Relaxed structures from a DFT study of an Al vacancy near the interface of Al2O3 on Al0.25Ga0.75N(0001)

They can include metastable forms and reference structures, such as a clean host or a free molecule. Learned potentials proposed many of the starting structures, and made any amorphous part.

A periodic cell (Al70Ga56H4N75O79, charge +3), relaxed in r2SCAN:
284
Lattice="11.4785 0 0 -0.4415 11.47 0 -0.3357 -0.4538 23.5157" pbc="T T T"
N 3.436 0.929 0.05
N 2.516 4.023 0.116
N 10.916 4.804 0.086
N 7.812 5.469 0.086
N 0.815 10.124 0.107
N 0.326 1.708 0.193
N 8.692 2.397 0.175
N 4.696 6.265 0.225
N 6.923 8.572 0.203
N 1.72 7.097 0.266
N 10.039 7.855 0.329
N 3.936 9.345 0.273
N 6.493 0.147 0.397
N 9.105 10.937 0.351
Ga 2.129 2.235 0.699
Ga 10.44 3.032 0.738
Ga 2.58 10.655 0.718
Ga 7.38 3.715 0.799
Ga 1.173 5.281 0.778
Ga 9.55 6.012 0.797
Ga 6.53 6.745 0.795
Al 3.471 7.569 0.826
Ga 0.349 8.371 0.846
Ga 10.946 11.366 0.803
Al 8.261 0.723 0.895
Al 5.076 1.336 0.854
N 5.564 3.077 0.883
Ga 4.265 4.481 0.857
Ga 8.669 9.097 0.9
Al 5.675 9.798 0.868
N 10.504 2.995 2.696
N 1.191 5.341 2.736
N 3.384 7.564 2.719
N -0.022 -0.012 2.751
N 8.227 0.69 2.776
N 7.476 3.758 2.783
N 4.169 4.531 2.812
N 9.613 6.064 2.757
N 6.506 6.77 2.753
N 0.442 8.386 2.794
N 8.755 9.118 2.82
N 5.703 9.823 2.761
N 4.885 0.983 2.855
N 2.72 10.829 2.86
Ga 5.628 3.313 3.158
Ga 0.452 1.822 3.297
Ga 2.411 3.923 3.313
Al 6.599 0.04 3.417
Ga 8.757 2.474 3.394
Ga 10.917 4.778 3.371
Ga 7.862 5.533 3.4
Ga 4.729 6.285 3.39
Al 1.673 7.059 3.372
Ga 10.099 7.838 3.383
Ga 7.011 8.525 3.421
Ga 3.986 9.238 3.393
Ga 0.798 10.18 3.443
Ga 9.203 10.917 3.398
N 3.872 0.382 3.517
N 3.674 0.576 4.805
N 5.646 3.197 5.166
N 6.584 0.117 5.266
N 0.319 1.724 5.28
N 8.79 2.453 5.333
N 2.527 3.965 5.273
N 10.923 4.705 5.333
N 7.824 5.546 5.337
N 4.807 6.295 5.327
N 1.672 7.036 5.265
N 10.054 7.836 5.329
N 3.885 9.313 5.302
N 9.21 10.833 5.34
N 7.02 8.539 5.362
N 0.833 10.125 5.35
Ga 5.29 1.436 5.815
Ga 7.415 3.729 5.894
Ga 4.332 4.476 5.859
Ga 9.61 6.031 5.943
Al 6.544 6.793 5.936
Al 8.759 9.078 5.944
Al 2.566 10.498 5.897
Ga -0.077 -0.082 5.983
Ga 8.337 0.662 5.961
Al 10.476 2.974 5.957
Ga 1.195 5.29 5.96
Ga 3.435 7.521 5.952
Ga 0.346 8.311 5.955
Ga 5.673 9.817 5.958
Ga 1.877 2.403 6.065
N 5.148 1.434 7.75
N 7.438 3.688 7.843
N 4.274 4.483 7.796
N 6.542 6.803 7.807
N 8.767 9.095 7.829
N 2.588 10.615 7.766
N -0.048 -0.048 7.919
N 8.296 0.696 7.893
N 2.057 2.23 7.934
N 10.511 2.9 7.854
N 1.259 5.223 7.917
N 9.629 6.011 7.871
N 3.435 7.614 7.875
N 0.359 8.316 7.886
N 5.597 9.859 7.872
Ga 5.631 3.226 8.417
Ga 4.771 6.289 8.42
Ga 6.504 0.185 8.487
Ga 3.416 0.912 8.494
Al 8.751 2.445 8.467
Al 2.592 3.994 8.503
Ga 10.912 4.72 8.526
Ga 7.846 5.514 8.474
Ga 1.683 7.053 8.53
Ga 10.066 7.792 8.528
Ga 6.983 8.605 8.466
Al 3.868 9.368 8.474
Ga 0.815 10.095 8.54
Ga 9.201 10.872 8.526
Al 0.31 1.678 8.585
N 8.785 2.463 10.342
N 5.607 3.262 10.345
N 4.771 6.275 10.327
N 6.455 0.207 10.435
N 3.372 0.891 10.445
N 2.661 3.981 10.39
N 7.818 5.531 10.413
N 6.945 8.695 10.384
N 3.854 9.414 10.354
N 0.307 1.681 10.501
N 10.886 4.695 10.482
N 1.697 7.029 10.484
N 10.069 7.763 10.46
N 0.856 10.05 10.489
N 9.219 10.883 10.456
Ga 7.411 3.711 10.91
Ga 1.241 5.202 10.907
Ga 5.128 1.512 11.022
Al 4.396 4.56 10.984
Ga 6.507 6.857 10.969
Ga 3.501 7.596 10.979
Ga 8.751 9.106 11.022
Al 5.598 9.907 10.985
Ga 8.276 0.683 11.065
Ga 2.09 2.228 11.071
Al 10.461 2.932 11.057
Al 2.557 10.599 11.103
Ga -0.058 -0.189 11.202
Ga 9.546 6.012 11.179
Ga 0.346 8.26 11.158
H 8.27 0.67 12.597
O 7.348 3.363 12.736
O 4.773 4.776 12.729
O 1.184 4.996 12.729
O 6.596 7.339 12.729
O 5.332 9.909 12.718
O 4.737 2.028 12.826
O 3.875 7.473 12.776
O 9.067 8.958 12.834
O 10.415 2.982 12.873
O 2.588 10.789 12.885
O 1.87 2.424 12.98
O 9.016 6.115 12.998
O 0.246 7.882 13.046
O -0.243 10.721 12.993
Al 5.703 3.394 13.606
Al 8.15 7.643 13.564
Al 8.77 2.855 13.745
Al 0.519 3.574 13.674
Al 5.319 8.297 13.694
Al 4 6.025 13.802
Al 0.856 6.386 13.787
Al 4.162 10.744 13.816
Al 3.323 2.169 13.968
Al 10.572 9.181 13.963
Al 1.143 11.153 14.184
O 8.698 1.284 14.613
O -0.344 5.362 14.601
O 2.418 6.179 14.664
O 5.563 0.402 14.796
O 4.14 3.567 14.795
Al 9.358 5.715 14.774
O 6.963 8.571 14.755
O 5.102 6.779 14.925
O 4.233 9.315 14.853
O 3.114 0.676 14.963
O 9.049 3.961 15.047
O 9.631 7.608 14.985
O 0.439 0.801 15.067
O 6.697 2.922 15.067
O 0.758 9.652 15.129
O 9.477 10.192 15.129
Al 10.164 0.444 15.259
Al 7.054 1.097 15.424
O 0.859 3.359 15.409
O 7.556 5.882 15.475
Al 7.996 9.555 15.846
Al 6.515 7.24 16.002
Al 7.523 4.165 16.132
Al 4.526 0.749 16.312
Al -0.113 4.754 16.337
Al 2.356 6.365 16.427
O 7.27 11.027 16.418
Al 0.525 1.939 16.534
Al 4.344 3.885 16.529
Al 4.03 9.041 16.538
O 10.295 1.289 16.787
O 9.751 5.702 16.833
O 2.52 8.113 16.765
Al 0.994 9.129 16.783
O 0.745 6.146 16.903
Al 9.657 7.487 16.891
O 6.138 1.356 17.027
O 3.79 2.275 17.029
O 7.995 8.175 16.981
O 5.929 4.504 17.114
O 5.315 7.977 17.224
O 3.262 5.11 17.293
O 10.814 8.788 17.317
O 3.94 10.675 17.295
O -0.215 3.421 17.562
O 8.462 3.723 17.664
Al 7.146 0.307 17.927
O 1.516 1.325 17.983
Al 9.586 2.398 17.954
O 1.574 9.831 18.386
Al 3.105 2.195 18.628
Al 9.066 5.269 18.553
O 8.454 1.133 18.676
Al 5.892 4.639 18.892
O 9.72 7.129 18.887
Al 5.061 7.62 18.939
Al 10.253 9.209 18.98
Al 1.487 -0.084 19.121
O 5.88 10.739 19.106
O 2.093 3.581 19.22
Al 2.921 5.23 19.214
Al 4.064 10.597 19.193
O -0.655 10.932 19.206
O 4.796 3.253 19.329
Al 0.252 3.371 19.342
O 4.651 5.949 19.289
O 3.74 8.757 19.317
O 8.664 10.033 19.252
O 1.679 6.573 19.373
O 3.394 0.587 19.491
O 10.546 2.063 19.485
O 10.61 4.838 19.542
Al 1.936 8.377 19.535
Al 9.816 0.404 19.577
O 7.483 5.142 19.567
Al -0.188 6.588 19.702
O 6.475 8.034 19.834
Al 7.079 9.634 19.752
O 0.108 8.453 19.973
O 1.582 -0.303 21.04
Al 5.191 2.884 21.014
O 0.542 3.517 21.229
O 3.037 5.049 21.151
O 3.975 10.565 21.224
O 9.24 0.545 21.309
O 6.592 1.971 21.359
O 2.033 8.61 21.369
Al 3.203 0.424 21.512
O 3.522 2.265 21.497
O 8.875 3.746 21.466
O 5.739 4.6 21.472
Al 7.543 5.025 21.509
O 10.815 6.297 21.469
O 7.212 9.68 21.533
O 8 6.819 21.625
O 4.809 7.543 21.642
Al 0.462 9.539 21.623
Al 2.245 3.574 21.728
Al 10.556 4.463 21.661
O 10.023 9.215 21.666
Al 8.263 2.035 21.794
Al 6.615 7.984 21.759
Al 4.452 5.792 21.866
Al 3.668 8.932 21.884
Al 9.616 7.46 22.01
Al 8.729 10.406 22.036
H 0.01 1.244 22.684
H 1.338 6.672 22.761
H 6.149 -0.269 22.884

A periodic cell (Al70Ga56H4N75O79, charge +3), relaxed in r2SCAN:
284
Lattice="11.4785 0 0 -0.4415 11.47 0 -0.3357 -0.4538 23.5157" pbc="T T T"
N 3.528 0.875 0.022
N 5.597 3.174 0.009
N 8.745 2.389 0.144
N 10.966 4.781 0.105
N 7.859 5.486 0.061
N 0.797 10.072 0.066
N 2.538 3.926 0.19
N 4.724 6.264 0.198
N 6.937 8.572 0.174
N 3.961 9.304 0.214
N 6.568 0.135 0.253
N 0.407 1.67 0.271
N 1.744 7.044 0.279
N 10.054 7.829 0.317
N 9.129 10.907 0.317
Ga 2.59 10.589 0.358
Al 5.242 1.452 0.726
Ga 10.484 3.004 0.73
Ga 7.362 3.711 0.664
Ga 2.248 2.102 0.78
Ga 4.346 4.435 0.752
Ga 1.226 5.21 0.809
Ga 9.581 5.98 0.782
Ga 6.554 6.744 0.753
Al 3.498 7.539 0.797
Ga 0.361 8.312 0.81
Al 5.694 9.835 0.797
Ga 10.947 11.332 0.779
Al 8.29 0.713 0.852
Ga 8.679 9.078 0.866
N 5.342 1.437 2.569
N 8.262 0.675 2.743
N 10.525 2.973 2.7
N 7.416 3.752 2.675
N 4.309 4.465 2.726
N 9.627 6.002 2.749
N 6.525 6.797 2.724
N 3.4 7.548 2.706
N 5.687 9.892 2.705
N 10.936 11.374 2.739
N 1.256 5.271 2.773
N 0.41 8.293 2.769
N 8.746 9.082 2.796
N 2.222 2.017 2.942
Al 6.484 0.226 3.288
Ga 8.709 2.483 3.332
Ga 5.646 3.145 3.264
Ga 7.84 5.498 3.344
Ga 4.786 6.225 3.342
Ga 0.244 1.682 3.422
Ga 2.584 3.997 3.417
Ga 10.95 4.745 3.392
Al 1.688 7.024 3.38
Ga 10.038 7.763 3.377
Ga 6.999 8.556 3.388
Ga 4.133 9.131 3.414
Ga 9.104 10.886 3.385
Ga 0.474 10.015 3.502
N 2.828 0.937 3.601
N 2.983 0.947 4.888
N 6.509 0.187 5.21
N 5.627 3.261 5.249
N 3.821 9.423 5.244
N 0.23 1.742 5.34
N 8.751 2.495 5.3
N 2.527 4.044 5.335
N 10.909 4.725 5.347
N 7.799 5.575 5.3
N 4.78 6.342 5.295
N 1.648 7.062 5.267
N 10.02 7.851 5.322
N 6.972 8.585 5.336
N 0.77 10.121 5.342
N 9.158 10.843 5.335
Ga 8.304 0.699 5.931
Ga 5.42 1.537 5.948
Ga 7.419 3.783 5.918
Ga 4.314 4.541 5.92
Ga 9.585 6.042 5.938
Al 6.519 6.828 5.913
Ga 3.402 7.572 5.936
Al 8.72 9.094 5.943
Ga 5.646 9.896 5.931
Al 2.497 10.61 5.852
Ga 11.337 -0.054 6.016
Ga 1.97 2.326 5.97
Al 10.443 3 5.977
Ga 1.185 5.3 5.985
Ga 0.314 8.298 5.979
N 2.556 10.654 7.735
N 5.138 1.471 7.816
N 4.258 4.526 7.839
N 6.52 6.83 7.79
N 8.74 9.117 7.825
N 5.569 9.896 7.847
N -0.078 -0.03 7.934
N 8.268 0.724 7.877
N 2.036 2.256 7.902
N 10.475 2.929 7.87
N 7.422 3.72 7.862
N 1.233 5.254 7.937
N 9.603 6.035 7.868
N 3.416 7.655 7.857
N 0.334 8.337 7.895
Ga 4.751 6.332 8.435
Ga 6.494 0.201 8.519
Ga 3.37 0.949 8.501
Al 8.729 2.469 8.486
Ga 5.617 3.281 8.464
Al 2.56 4.005 8.499
Ga 10.886 4.745 8.537
Ga 7.826 5.547 8.487
Ga 1.666 7.076 8.539
Ga 10.038 7.812 8.536
Ga 6.952 8.631 8.458
Al 3.838 9.411 8.46
Ga 0.794 10.118 8.543
Ga 9.17 10.895 8.532
Al 0.302 1.714 8.57
N 4.754 6.301 10.339
N 3.837 9.441 10.345
N 8.763 2.479 10.359
N 5.593 3.288 10.378
N 2.642 3.998 10.392
N 7.8 5.554 10.423
N 6.923 8.718 10.376
N 6.441 0.226 10.453
N 3.355 0.912 10.452
N 0.293 1.702 10.497
N 10.865 4.716 10.49
N 1.684 7.051 10.489
N 10.05 7.78 10.465
N 0.843 10.068 10.488
N 9.198 10.902 10.461
Ga 7.398 3.735 10.941
Ga 1.225 5.22 10.911
Ga 5.109 1.533 11.042
Al 4.372 4.583 11.004
Ga 6.491 6.881 10.977
Ga 3.484 7.624 10.99
Ga 8.731 9.124 11.028
Al 5.578 9.925 10.995
Ga 8.26 0.702 11.088
Ga 2.073 2.249 11.084
Al 10.446 2.948 11.067
Al 2.542 10.622 11.11
Ga -0.071 -0.167 11.201
Ga 9.53 6.028 11.196
Ga 0.329 8.278 11.164
H 8.254 0.677 12.618
O 1.171 5.005 12.73
O 6.598 7.362 12.732
O 5.322 9.923 12.726
O 4.729 2.034 12.846
O 7.335 3.375 12.76
O 4.745 4.78 12.752
O 3.869 7.492 12.782
O 9.064 8.964 12.836
O 10.403 2.989 12.881
O 2.585 10.803 12.892
O 1.869 2.436 12.99
O 8.999 6.109 13.013
O 0.232 7.882 13.048
O -0.244 10.725 12.985
Al 5.692 3.397 13.641
Al 8.155 7.649 13.576
Al 0.509 3.581 13.685
Al 5.321 8.31 13.705
Al 8.758 2.857 13.769
Al 3.989 6.045 13.812
Al 0.843 6.386 13.798
Al 4.156 10.76 13.837
Al 3.315 2.176 13.995
Al 10.575 9.192 13.962
Al 1.145 11.157 14.187
O 8.702 1.28 14.623
O -0.353 5.355 14.608
O 2.409 6.18 14.67
O 5.562 0.406 14.818
O 4.152 3.55 14.84
Al 9.341 5.701 14.8
O 6.966 8.569 14.768
O 5.103 6.79 14.924
O 4.231 9.318 14.857
O 3.118 0.678 14.984
O 9.607 7.597 14.989
O 0.45 0.804 15.061
O 6.701 2.916 15.091
O 9.042 3.954 15.071
O 0.763 9.647 15.118
O 9.487 10.191 15.129
Al 10.176 0.445 15.266
Al 7.06 1.088 15.444
O 0.873 3.357 15.412
O 7.532 5.855 15.526
Al 8.008 9.552 15.855
Al 6.516 7.235 16.016
Al 7.51 4.14 16.19
Al -0.107 4.739 16.344
Al 4.531 0.753 16.351
Al 2.361 6.344 16.441
O 7.283 11.022 16.424
Al 4.038 9.024 16.54
Al 0.561 1.929 16.554
Al 4.361 3.869 16.583
O 10.324 1.271 16.796
O 9.755 5.691 16.835
O 2.529 8.095 16.764
Al 1.005 9.114 16.768
O 0.748 6.133 16.915
Al 9.654 7.472 16.9
O 6.155 1.344 17.049
O 7.998 8.176 16.995
O 3.821 2.268 17.114
O 5.938 4.428 17.232
O 5.31 7.948 17.233
O 3.282 5.113 17.31
O 10.825 8.768 17.295
O 3.959 10.652 17.301
O -0.201 3.408 17.563
O 8.495 3.697 17.678
Al 7.171 0.3 17.944
O 1.532 1.324 17.997
Al 9.618 2.378 17.96
O 1.595 9.804 18.368
Al 9.087 5.239 18.56
O 8.495 1.106 18.674
Al 3.259 2.23 18.782
O 9.743 7.118 18.885
Al 5.076 7.558 18.941
Al 5.898 4.527 19.047
Al 10.275 9.185 18.957
Al 1.521 -0.09 19.085
O 5.911 10.696 19.088
O 2.111 3.58 19.221
Al 2.929 5.203 19.248
O 8.696 10.01 19.227
Al 4.102 10.568 19.187
O -0.619 10.899 19.193
Al 0.291 3.341 19.338
O 4.65 5.903 19.346
O 3.765 8.718 19.346
O 1.704 6.554 19.382
O 3.411 0.526 19.482
O 10.574 2.045 19.49
O 4.788 3.175 19.531
O 10.649 4.823 19.536
Al 1.954 8.355 19.508
Al 9.861 0.379 19.561
O 7.534 5.117 19.575
Al -0.161 6.559 19.687
Al 7.115 9.584 19.703
O 6.505 7.988 19.805
O 0.132 8.429 19.948
O 1.592 -0.35 21.03
O 6.723 1.961 21.217
O 0.557 3.484 21.244
O 3.032 5.007 21.214
O 4.007 10.536 21.197
O 9.317 0.514 21.298
Al 5.243 2.834 21.4
O 5.812 4.65 21.421
O 2.044 8.59 21.357
Al 3.21 0.387 21.455
O 3.417 2.189 21.457
O 8.941 3.751 21.473
Al 7.603 5.025 21.485
O 10.861 6.285 21.47
Al 0.445 9.499 21.544
O 7.241 9.651 21.486
O 8.042 6.818 21.601
O 4.852 7.519 21.614
O 10.038 9.182 21.635
Al 8.347 2.021 21.746
Al 10.604 4.453 21.671
Al 6.651 7.962 21.727
Al 2.241 3.516 21.78
Al 4.484 5.772 21.826
Al 3.713 8.883 21.776
Al 9.646 7.437 21.994
Al 8.748 10.379 22.001
H 6.27 -0.342 22.744
H 0.118 1.223 22.762
H 1.359 6.59 22.772

A periodic cell (Al70Ga56H4N75O79, charge +4, net moment 1 μB), relaxed in r2SCAN:
284
Lattice="11.4785 0 0 -0.4415 11.47 0 -0.3357 -0.4538 23.5157" pbc="T T T"
N 3.537 0.886 0.018
N 5.607 3.185 0.002
N 10.978 4.781 0.126
N 7.871 5.493 0.067
N 0.802 10.081 0.07
N 8.756 2.394 0.16
N 2.548 3.924 0.194
N 4.73 6.272 0.208
N 6.941 8.579 0.18
N 3.963 9.313 0.221
N 6.577 0.139 0.256
N 0.422 1.676 0.297
N 1.749 7.049 0.291
N 10.064 7.838 0.331
N 9.134 10.915 0.327
Ga 2.593 10.603 0.373
Al 5.257 1.458 0.734
Ga 7.375 3.719 0.684
Ga 2.264 2.102 0.833
Ga 10.496 3.003 0.763
Ga 4.352 4.441 0.765
Ga 1.241 5.211 0.83
Ga 9.593 5.988 0.802
Ga 6.563 6.75 0.766
Al 3.501 7.546 0.812
Ga 0.372 8.324 0.832
Al 5.698 9.843 0.81
Ga 10.952 11.341 0.802
Al 8.295 0.718 0.873
Ga 8.685 9.087 0.883
N 5.383 1.459 2.566
N 10.533 2.973 2.726
N 7.436 3.766 2.684
N 4.32 4.479 2.727
N 6.533 6.805 2.732
N 3.405 7.561 2.716
N 5.685 9.899 2.715
N 8.274 0.678 2.761
N 1.273 5.267 2.788
N 9.642 6.019 2.764
N 0.431 8.321 2.788
N 8.75 9.094 2.812
N 10.935 11.379 2.756
N 2.228 2.002 2.98
Al 6.495 0.234 3.3
Ga 8.722 2.486 3.346
Ga 5.661 3.165 3.269
Ga 4.789 6.236 3.345
Ga 0.298 1.688 3.424
Ga 2.604 3.96 3.42
Ga 10.961 4.747 3.397
Ga 7.852 5.511 3.354
Al 1.695 7.028 3.388
Ga 10.057 7.786 3.385
Ga 7 8.565 3.393
Ga 4.122 9.153 3.426
Ga 9.119 10.896 3.406
Ga 0.537 10.065 3.511
N 2.865 0.875 3.638
N 3.195 0.978 5.06
N 6.483 0.203 5.224
N 5.613 3.261 5.248
N 8.745 2.497 5.326
N 2.519 4.026 5.344
N 7.792 5.573 5.311
N 4.773 6.351 5.3
N 1.643 7.064 5.277
N 10.017 7.859 5.334
N 6.965 8.589 5.346
N 3.803 9.429 5.261
N 0.24 1.742 5.357
N 10.906 4.729 5.356
N 0.768 10.137 5.367
N 9.136 10.858 5.369
Ga 5.126 1.484 5.763
Ga 8.246 0.713 5.925
Ga 7.378 3.765 5.899
Ga 4.306 4.541 5.9
Ga 9.579 6.043 5.927
Al 6.511 6.829 5.907
Ga 3.397 7.583 5.932
Al 8.711 9.098 5.937
Ga 5.63 9.905 5.909
Al 2.494 10.658 5.872
Ga 11.331 -0.044 6.008
Ga 1.995 2.282 5.972
Al 10.452 2.997 5.965
Ga 1.189 5.291 5.972
Ga 0.315 8.312 5.973
N 5.085 1.472 7.755
N 4.244 4.531 7.831
N 6.506 6.838 7.794
N 8.728 9.112 7.836
N 5.55 9.891 7.844
N 2.539 10.645 7.769
N -0.088 -0.028 7.95
N 8.248 0.732 7.943
N 2.018 2.259 7.924
N 10.472 2.939 7.874
N 7.401 3.733 7.863
N 1.227 5.259 7.938
N 9.592 6.039 7.867
N 3.409 7.653 7.864
N 0.323 8.34 7.902
Ga 6.405 0.216 8.418
Al 8.725 2.519 8.424
Ga 5.586 3.257 8.406
Ga 4.739 6.325 8.424
Ga 6.932 8.635 8.445
Ga 3.35 0.953 8.496
Al 2.55 4.005 8.484
Ga 10.887 4.761 8.515
Ga 7.812 5.559 8.465
Ga 1.66 7.079 8.522
Ga 10.034 7.806 8.525
Al 3.82 9.405 8.457
Ga 0.789 10.116 8.542
Ga 9.184 10.872 8.484
Al 0.298 1.721 8.561
N 5.571 3.284 10.349
N 4.747 6.299 10.34
N 8.758 2.512 10.356
N 2.634 4 10.387
N 7.794 5.565 10.416
N 6.911 8.727 10.373
N 3.83 9.444 10.352
N 6.416 0.232 10.452
N 3.339 0.908 10.462
N 0.281 1.704 10.504
N 10.858 4.729 10.479
N 1.677 7.06 10.483
N 10.036 7.786 10.466
N 0.82 10.073 10.504
N 9.18 10.911 10.505
Ga 8.233 0.716 10.591
Ga 7.35 3.766 10.894
Ga 1.224 5.23 10.89
Ga 5.073 1.551 11.025
Al 10.466 2.972 11.047
Al 4.357 4.582 10.993
Ga 6.478 6.886 10.966
Ga 3.476 7.622 10.978
Ga 8.71 9.101 11.027
Al 5.562 9.914 10.991
Ga 2.068 2.259 11.075
Al 2.529 10.617 11.105
Ga -0.057 -0.147 11.216
Ga 9.524 6.029 11.19
Ga 0.321 8.275 11.152
O 7.315 3.342 12.714
O 1.181 5.02 12.711
O 6.603 7.365 12.726
O 5.342 9.947 12.732
O 4.735 2 12.845
O 4.731 4.749 12.761
O 3.883 7.505 12.771
O 9.045 8.976 12.842
O 10.4 3.022 12.86
O 2.566 10.775 12.896
O 1.875 2.446 12.99
O 8.992 6.089 13.022
O 0.225 7.881 13.043
O -0.29 10.757 13.02
H 8.616 0.441 13.505
Al 5.687 3.358 13.636
Al 8.154 7.638 13.576
Al 8.757 2.969 13.7
Al 0.526 3.615 13.675
Al 5.33 8.311 13.703
Al 4.001 6.058 13.792
Al 0.856 6.391 13.791
Al 4.135 10.739 13.836
Al 3.315 2.15 13.993
Al 10.577 9.146 13.972
O 8.772 1.11 14.189
Al 1.162 11.118 14.189
O -0.343 5.343 14.587
O 2.426 6.167 14.654
O 5.508 0.396 14.828
Al 9.359 5.705 14.821
O 6.968 8.577 14.768
O 4.236 3.456 14.872
O 5.117 6.785 14.91
O 4.237 9.306 14.857
O 3.104 0.655 14.985
O 9.615 7.602 14.981
O 0.516 0.782 15.086
O 6.846 2.819 15.052
O 9.068 3.928 15.075
O 0.739 9.614 15.112
O 9.467 10.186 15.116
Al 10.294 0.395 15.204
O 0.897 3.366 15.393
Al 6.928 1.069 15.518
O 7.532 5.833 15.519
Al 7.994 9.561 15.868
Al 6.516 7.226 16.014
Al 7.528 4.131 16.209
Al -0.09 4.748 16.338
Al 4.43 0.737 16.39
Al 2.37 6.347 16.427
O 7.299 11.102 16.363
Al 0.558 1.958 16.534
Al 4.036 9.01 16.544
O 10.188 1.436 16.566
Al 4.338 3.845 16.614
O 2.527 8.093 16.742
O 9.758 5.691 16.804
Al 0.996 9.094 16.777
O 0.745 6.167 16.869
Al 9.658 7.473 16.917
O 7.994 8.178 16.984
O 6.082 1.321 17.09
O 3.768 2.261 17.164
O 5.943 4.376 17.217
O 5.315 7.938 17.227
O 3.273 5.109 17.296
O 10.805 8.788 17.294
O 3.935 10.632 17.302
O -0.184 3.411 17.547
O 8.501 3.711 17.683
O 1.435 1.261 17.937
Al 9.622 2.392 17.932
Al 7.159 0.304 17.962
O 1.58 9.788 18.369
O 8.519 1.096 18.621
Al 9.099 5.248 18.571
Al 3.359 2.261 18.888
O 9.741 7.106 18.862
Al 5.077 7.554 18.946
Al 10.267 9.189 18.971
Al 1.506 -0.092 19.068
Al 5.921 4.534 19.055
O 5.904 10.681 19.073
O 2.13 3.564 19.215
O 8.675 10.011 19.19
Al 4.084 10.552 19.199
O -0.636 10.894 19.202
Al 0.303 3.338 19.335
Al 2.926 5.206 19.261
O 4.655 5.89 19.313
O 3.756 8.705 19.32
O 10.577 2.039 19.445
O 1.697 6.548 19.37
O 3.396 0.523 19.461
O 4.844 3.17 19.545
O 10.666 4.826 19.505
Al 1.947 8.35 19.518
Al 9.854 0.383 19.571
O 7.547 5.126 19.575
Al -0.165 6.554 19.698
Al 7.111 9.58 19.715
O 6.505 7.985 19.805
O 0.122 8.417 19.95
O 1.589 -0.35 21.021
O 6.744 1.963 21.215
O 0.562 3.486 21.234
O 3.044 5.004 21.208
O 3.994 10.528 21.178
O 9.312 0.519 21.294
O 3.422 2.192 21.418
Al 5.274 2.842 21.448
O 5.823 4.665 21.422
O 2.042 8.588 21.356
Al 3.2 0.385 21.469
O 8.955 3.756 21.476
Al 7.616 5.036 21.505
O 10.847 6.275 21.469
O 7.244 9.656 21.488
O 8.047 6.829 21.603
O 4.848 7.521 21.606
O 10.033 9.188 21.628
Al 0.445 9.505 21.558
Al 10.615 4.447 21.71
Al 6.651 7.966 21.742
Al 8.358 2.029 21.774
Al 2.244 3.515 21.796
Al 4.487 5.774 21.849
Al 3.707 8.882 21.799
Al 9.649 7.442 22.013
Al 8.748 10.387 22.019
H 6.289 -0.343 22.747
H 0.143 1.233 22.789
H 1.36 6.596 22.785
